Computed values

* Al3Fe2Si3 (space group P21/c), (001) slab, 2 Al termination above Fe2Si: r2SCAN work function 4.35 eV